Formula, Case, Theory, Remark, log₁₀(k/s⁻¹) at 200 °C, log₁₀(k/s⁻¹) at 300 °C, log₁₀(k/s⁻¹) at 400 °C
O in-diffusion at the Al-terminated (110) surface of γ-TiAl, "indices of the four-atom cell, the most weakly bound atom of an adsorbed layer of 10.2 O atoms/nm² (7 per cell), with the others left on the surface, from its most stable site up to 2.15 Å deep to that 2.15 to 5 Å deep", rev-vdW-DF2 + harmonic transition-state theory, "not checked against measurements; metastable, as a structure with another adatom moved lies lower", -0.3, 2.0, 3.6
F migration at Mo(111) (toward the bulk), "fluorine coverage 1.9 nm⁻², from the most favorable site on the surface to the most favorable one at most 2.15 Å beneath it", r²SCAN+rVV10 + harmonic transition-state theory on rescaled rev-vdW-DF2 geometries and vibrations, not checked against measurements, -51.7, -40.5, -32.6